First-principles data

Within HSE12s, monoclinic Al5Cu2Ir2Ni in Cm, #8 (+1.5% biaxial strain in the (010) plane) is found to have a calculated band gap of 0.00 eV.
triclinic C10H8Br2I2N2Pd in P-1, #2 was studied in r2SCAN+rVV10 (remark: doubtful), where its effective mass of electrons equals 3.10 m₀.
monoclinic Au5Cl2PS4 in Cm, #8 was studied in r2SCAN+D4, where its volume per atom equals 22.4 Å3/atom.
monoclinic NiRu5Si6 in C2/m, #12 (+2% uniaxial strain along [010]) was studied in SevenNet-l3i5 (machine-learned potential), where its volume per atom equals 12.7 Å3/atom.
tetragonal Ag4Sc5Zn in P4/mmm, #123 (-3% uniaxial strain along [110]) was studied in DFT (r2SCAN), where its volume per atom equals 19.4 Å3/atom.
Within SevenNet-0 (machine-learned potential), B19 MoRh is found to have a volume per atom of 14.9 Å3/atom.
orthorhombic Au2Ba3OSr in Cmmm, #65 was studied in optB88-vdW, where its density of electronic states g(E) within roughly 0.4 eV on either side of the Fermi level equals 0.706 states/eV per atom.
V6MoFe in P4/mmm was studied in DFT (LDA), where its density of electronic states g(E) within roughly 0.2 eV on either side of the Fermi level equals 0.991 states/eV per atom.
Within DFT (PBEsol), rhombohedral InMn2Pd4Sb in R-3m, #166 is found to have a formation energy of -0.32 eV/atom.
monoclinic P2Te3 in C2/m, #12 was studied in PBEsol+D3(BJ), where its volume per atom equals 23.4 Å3/atom.
Within PET-OMat-S (machine-learned potential), tetragonal Cu7Fe in I4/mmm, #139 is found to have a bulk modulus of 141 GPa.
Within DFT (r2SCAN), orthorhombic LuNO2Zr in Imma, #74 is found to have a harmonic average of the effective mass of holes over crystal directions of 0.403 m₀ and a median optical transition energy of 6.596 eV.
LiTiPtGa in F-43m (on the lattice of LiZrPtGa) was studied in DFT (LDA), where its calculated band gap equals 1.02 eV.
Within DFT (r2SCAN), tetragonal BiSbSrZn in I4/mmm, #139 is found to have a formation energy of -0.63 eV/atom.
triclinic Ag2CdSSnTe3 in P1, #1 was studied in hybrid DFT (HSE06), where its volume per atom equals 31.6 Å3/atom.
Within hybrid DFT (HSE06), monoclinic Al2As2InSb in Cm, #8 is found to have a calculated band gap of 1.52 eV.
tetragonal HfInPd2 in P4/mmm, #123 (+1.6% biaxial strain in the (001) plane) was studied in hybrid DFT (HSE06) (remark: without LO-TO splitting), where its highest Γ-point phonon frequency equals 167 cm⁻¹.
orthorhombic CrCuO3SSr2 in Pmmn, #59 (spins parallel) was studied in DFT (PBEsol), where its total magnetic moment per atom equals 0.37 μB/atom.
tetragonal BaFe2LuO5 in P4/mmm, #123 was studied in HLE17, where its total magnetic moment per atom equals 0.98 μB/atom.
Within PET-MAD-S 1.6+D3(BJ) (machine-learned potential), rhombohedral Ba3O9Sc4 in R-3, #148 is found to have a volume per atom of 14.2 Å3/atom.
Within v2-sregTM, ZrNbGe2 in P-6m2 (at 5 GPa) is found to have a density of electronic states g(E) within roughly 0.2 eV on either side of the Fermi level of 0.517 states/eV per atom and a Fermi velocity averaged over the Fermi surface of 5.214 10⁵ m/s.
tetragonal CaHfNb2O8 in I-4m2, #119 was studied in hybrid DFT (HSE06), where its ρ_calc equals 5.412 g/cc, its mean distance to the closest neighbouring atom equals 1.896 angstrom, its lattice parameter a equals 7.110 angstrom, its unit-cell parameter c equals 6.462 angstrom and its avg. NN distance at the Hf site (8 neighbors) equals 2.238 angstrom.
Within hybrid DFT (HSE06), tetragonal Ag5Nb in P4/mmm, #123 is found to have a calculated band gap of 0.00 eV.
orthorhombic Co2NiRh in Pmm2, #25 (-0.75% biaxial strain in the (001) plane) was studied in MACE-MPA-0 (machine-learned potential), where its volume per atom equals 11.8 Å3/atom.
Within DFT (LDA), ZnAl2SiN4 in I-42m is found to have a formation energy of -1.39 eV/atom.
Within PET-OMat-S (machine-learned potential), trigonal Co2Ga2Ge in P-3m1, #164 (-2% biaxial strain in the (0001) plane) is found to have a strain energy of 10.19 meV/atom and a mean in-plane normal stress in the tension-positive convention of -6.028 GPa.
Within DFT (PBEsol), BaTi2GaO6 in Cm is found to have a density of electronic states g(E) within roughly 0.2 eV on either side of the Fermi level of 0.328 states/eV per atom, a spin polarisation in the vicinity of the Fermi level of 54.11 % and a largest local magnetic moment (spin contribution) of 0.402 μ_B.
Within DFT (r2SCAN), HfRh6Ga in P4/mmm is found to have a lattice parameter a of 5.482 angstrom, a unit-cell parameter c of 3.843 angstrom, a ρ_calc of 12.45 g/cc and a mean distance to the closest neighbouring atom of 2.694 angstrom.
monoclinic CaHg2MgS7Zn3 in Cm, #8 was studied in hybrid DFT (HSE06), where its volume per atom equals 23.3 Å3/atom.
Within GFN1-xTB (tight binding), orthorhombic CGe5Si4 in Imm2, #44 (+1% biaxial strain in the (001) plane, other dimensions held) is found to have a density of electronic states g(E) within roughly 0.2 eV on either side of the Fermi level of 0.049 states/eV per atom, a strain energy of 2.631 meV/atom and a mean in-plane normal stress in the tension-positive convention of 2.090 GPa.
trigonal Mn3SeTe3Zn in P3m1, #156 was studied in MS2, where its volume per atom equals 29.1 Å3/atom.
Within hybrid DFT (HSE06), rhombohedral Cl6RbTa in R-3m, #166 is found to have a formation energy of -1.65 eV/atom. Experiment gives Cl6RbTa (phase not stated) a formation enthalpy of -1363.9 kJ/mol, or -1.767 eV/atom (single crystal, 298 K).